First-principles data

When a surface Si atom (bonded to 3 N, and to O of the adsorbate; 0.3 Å below the adsorbate-free surface's top heavy atom; Si-N 1.70 to 1.76 Å, Si-adsorbate O 1.77 Å) beside intact adsorbed CO2 on bare β-Si3N4(0001) (coverage 0.67 per nm²) is calculated with r2SCAN ΔSCF on r2SCAN+rVV10 geometries (remark: its lab check passed, but had no case like this; the surface is metastable, as it has a lower form), the Si 2p3/2 BE (vs. E$_{vac}$ of the adsorbate-free surface, one-point calibration to experiment) is 108.64 eV, the Si 2p3/2 BE shift from the substrate signal is 1.83 eV, the Si 2p3/2 XPS shift due to initial-state effects, measured from the substrate's own peak is 1.76 eV and the final-state (screening) contribution to the Si 2p3/2 binding energy shift from the substrate line is 0.07 eV. When a Si atom (in C3H9Si; bonded to 3 C, and to F of the surface) of reacted SiMe3Cl (split into C3H9FSi (with F from the slab, with no bond to the surface) and Cl (on In)) on bixbyite In$_2$O$_3$(111) fluorinated to 3.4 bridge-bonded F atoms nm⁻² (coverage 0.56 per nm²) is calculated with HSE06 ΔSCF on r2SCAN+rVV10 geometries (remark: its lab check passed, but had no case like this; other products may be lower), the Si 2p3/2 BE (vs. E$_{vac}$ of the adsorbate-free surface, one-point calibration to experiment) is 107.24 eV. We ran r2SCAN ΔSCF on r2SCAN+rVV10 geometries on a Si atom (in SiH3; bonded to 3 H, and to Ge of the surface) of reacted trisilylamine (split into SiH3 (on Ge) and H6NSi2 (on Si)) on uncovered (100) face of Si$_{0.5}$Ge$_{0.5}$, reconstructed into asymmetric dimers with primitive (2×2) periodicity (coverage 0.82 per nm²) (remark: its lab check passed, but had no case like this; one random arrangement of the alloy; other products may be lower) and found that its Si 2p3/2 BE (vs. E$_{vac}$ of the adsorbate-free surface, one-point calibration to experiment) is 105.11 eV, its Si 2p3/2 BE shift from the substrate signal is 0.90 eV, its Si 2p3/2 XPS shift due to initial-state effects, measured from the substrate's own peak is -0.25 eV and its final-state (screening) contribution to the Si 2p3/2 binding energy shift from the substrate line is 1.15 eV. When a Si atom (in SiH3; bonded to 3 H, and to O of the surface) of the adsorbed product of the step O-H* + SiH3(NiPr2) → O-SiH3* + HNiPr2 on hydroxylated anatase TiO$_2$(001) surface (4.7 terminal OH/nm²) (coverage 0.78 per nm²) is calculated with HSE06 ΔSCF on r2SCAN+rVV10 geometries (remark: its lab check passed, but had no case like this; the real surface's full reconstruction is left out; the product may have lower forms), the Si 2p3/2 BE (vs. E$_{vac}$ of the adsorbate-free surface, one-point calibration to experiment) is 106.72 eV.